Computed values

a mean-field microkinetic model on RPBE//rev-vdW-DF2 (worse than guessing on published processes) predicts that the thermal ALD process for Al3Ti with TiF4 as the first precursor and Al(CH3)3 as the second reactant on Al-terminated Al3Ti(110) (doses: 10 Pa for 2 s then 100 Pa for 10 s, with 5 s purges) (remark: this model missed its lab check; saturation is unsure, as dense layers rebuild the surface; no growth of Al3Ti, with solid C favoured; that may be false, as this functional puts deposition too far uphill; the co-reactant alone keeps depositing its own metal; not yet steady) has a net growth per cycle of aluminum at a deposition temperature of 300 °C of 0.32 atoms/nm² and a net growth per cycle of titanium at a deposition temperature of 300 °C of 0.00 atoms/nm². a mean-field microkinetic model on r²SCAN+rVV10//rev-vdW-DF2 (worse than guessing on published processes) predicts that thermal ALD of Al3Sc on Al/Sc-terminated Al3Sc(111) from ScCp2Cl, then Al(C2H5)3 (doses: 10 Pa for 2 s then 100 Pa for 10 s, with 5 s purges) (remark: this model missed its lab check; the model has no sink for the precursor's carbon, so any that stays limits growth; no growth of Al3Sc, with solid C favoured; that may be false, as this functional puts deposition too far uphill) has a net growth per cycle of aluminum at a deposition temperature of 100 °C of 0.00 atoms/nm², a net growth per cycle of scandium at a deposition temperature of 100 °C of 0.00 atoms/nm², a net growth per cycle of aluminum at a deposition temperature of 200 °C of 0.00 atoms/nm², a net growth per cycle of scandium at a deposition temperature of 200 °C of 0.00 atoms/nm², a net growth per cycle of aluminum at a deposition temperature of 300 °C of 0.00 atoms/nm² and a net growth per cycle of scandium at a deposition temperature of 300 °C of 0.00 atoms/nm². a mean-field microkinetic model on r²SCAN+rVV10//rev-vdW-DF2 (worse than guessing on published processes) gives the thermal ALD process for RuAl with Ru3(CO)12 as the first precursor and Al(CH3)3 as the second reactant on Al-terminated RuAl(100) (doses: 10 Pa for 2 s then 100 Pa for 10 s, with 5 s purges) (remark: this model missed its lab check; growth from the precursor alone may be false; the model has no sink for the precursor's carbon, so any that stays limits growth; no growth of RuAl, with solid C favoured; that may be false, as this functional puts deposition too far uphill; the co-reactant alone keeps depositing its own metal) a net growth per cycle of aluminum at a deposition temperature of 300 °C of 0.00 atoms/nm², a net growth per cycle of ruthenium at a deposition temperature of 300 °C of 0.00 atoms/nm², a net growth per cycle of aluminum at a deposition temperature of 400 °C of 0.22 atoms/nm² and a net growth per cycle of ruthenium at a deposition temperature of 400 °C of 0.00 atoms/nm². a mean-field microkinetic model on rev-vdW-DF2 (worse than guessing on published processes) predicts that the three-pulse thermal ALD process for Al3Ta with TaBr5 first, Al(CH3)3 second and H2 third on Al-terminated Al3Ta(110) (doses: 10 Pa for 2 s then 100 Pa for 10 s then 100 Pa for 10 s, with 5 s purges) (remark: this model missed its lab check; saturation is unsure, as dense layers rebuild the surface; by-products leave only because the model's crowding weakens their binding; growth, with solid TaC favoured; the amount may depend on the film's assumed reach; the co-reactant alone keeps depositing its own metal) has a net growth per cycle of aluminum at a deposition temperature of 400 °C of 12 atoms/nm² and a net growth per cycle of tantalum at a deposition temperature of 400 °C of 4.3 atoms/nm². a mean-field microkinetic model on rev-vdW-DF2 (worse than guessing on published processes) predicts that thermal ALD of TiAl on Al-terminated γ-TiAl(110) from TiCl4, then Al(CH3CH(CH2)CH3)3 (doses: 10 Pa for 2 s then 100 Pa for 10 s, with 5 s purges) (remark: this model missed its lab check; saturation is unsure, as dense layers rebuild the surface; growth, off the film's composition; the co-reactant alone keeps depositing its own metal; the outcome rests on a by-product's vapour pressure, which is very unsure) has a net growth per cycle of aluminum at a deposition temperature of 200 °C of 15 atoms/nm² and a net growth per cycle of titanium at a deposition temperature of 200 °C of 4.9 atoms/nm². a mean-field microkinetic model on optB88-vdW//rev-vdW-DF2 (worse than guessing on published processes) gives thermal ALD of RhAl on Al/Rh-terminated RhAl(110) from [RhCl(PF3)2]2, then Al(CH3)3 (doses: 10 Pa for 2 s then 100 Pa for 10 s, with 5 s purges) (remark: this model missed its lab check; growth from the precursor alone may be false; saturation is unsure, as dense layers rebuild the surface; no growth of RhAl, with solid C favoured; that may be false, as this functional puts deposition too far uphill; not yet steady) a net growth per cycle of aluminum at a deposition temperature of 100 °C of 0.00 atoms/nm² and a net growth per cycle of rhodium at a deposition temperature of 100 °C of 0.00 atoms/nm². a mean-field microkinetic model on optB88-vdW//rev-vdW-DF2 (worse than guessing on published processes) predicts that the NiAl film grown by thermal ALD from sequential Ni(CO)4 and Al(C2H5)3 exposures, in that order, on Al/Ni-terminated NiAl(110) (doses: 10 Pa for 2 s then 100 Pa for 10 s, with 5 s purges) (remark: this model missed its lab check; growth from the precursor alone may be false; the model has no sink for the precursor's carbon, so any that stays limits growth; no growth of NiAl, with solid C favoured; that may be false, as this functional puts deposition too far uphill; the precursor alone deposits more if its residues can form a compound; not yet steady) has a net growth per cycle of aluminum at a deposition temperature of 300 °C of 0.053 atoms/nm², a net growth per cycle of nickel at a deposition temperature of 300 °C of 0.036 atoms/nm², a net growth per cycle of aluminum at a deposition temperature of 400 °C of 0.20 atoms/nm² and a net growth per cycle of nickel at a deposition temperature of 400 °C of 0.079 atoms/nm². a mean-field microkinetic model on r²SCAN+rVV10//rev-vdW-DF2 (worse than guessing on published processes) predicts that thermal ALD of CuAl2 on Al-terminated θ-CuAl2(001) from Cu(dmap)2, then Al(C2H5)3 (doses: 10 Pa for 2 s then 100 Pa for 10 s, with 5 s purges, dmap: 1-dimethylamino-2-propoxide) (remark: this model missed its lab check; the precursor already loosens a ligand as it lands; the model has no sink for the precursor's carbon, so any that stays limits growth; saturation is unsure, as dense layers rebuild the surface; no growth of CuAl2, with solid Al2O3 favoured; that may be false, as this functional puts deposition too far uphill; the co-reactant alone keeps depositing its own metal) has a net growth per cycle of aluminum at a deposition temperature of 400 °C of 0.00 atoms/nm² and a net growth per cycle of copper at a deposition temperature of 400 °C of 0.00 atoms/nm². a mean-field microkinetic model on rev-vdW-DF2 (worse than guessing on published processes) predicts that thermal ALD of CoAl on Al/Co-terminated CoAl(110) from Co(acac)2, then Al(N(CH3)2)3, then H2 (doses: 10 Pa for 2 s then 100 Pa for 10 s then 100 Pa for 10 s, with 5 s purges, acac: acetylacetonate) (remark: this model missed its lab check; the model has no sink for the precursor's carbon, so any that stays limits growth; self-limited growth, off the film's composition) has a net growth per cycle of aluminum at a deposition temperature of 400 °C of 7.9 atoms/nm² and a net growth per cycle of cobalt at a deposition temperature of 400 °C of 1.0 atoms/nm². a mean-field microkinetic model on optB88-vdW//rev-vdW-DF2 (worse than guessing on published processes) gives ABC-type thermal IrAl ALD on Al/Ir-terminated IrAl(110) (A: Ir(acac)3, B: AlI3, C: H2) (doses: 10 Pa for 2 s then 100 Pa for 10 s then 100 Pa for 10 s, with 5 s purges, acac: acetylacetonate) (remark: this model missed its lab check; the model has no sink for the precursor's carbon, so any that stays limits growth; no growth of IrAl, with solid Al2O3 favoured; that may be false, as this functional puts deposition too far uphill; not yet steady) a net growth per cycle of aluminum at a deposition temperature of 200 °C of 0.0083 atoms/nm², a net growth per cycle of iridium at a deposition temperature of 200 °C of 0.0083 atoms/nm², a net growth per cycle of aluminum at a deposition temperature of 300 °C of 0.0094 atoms/nm² and a net growth per cycle of iridium at a deposition temperature of 300 °C of 0.0094 atoms/nm².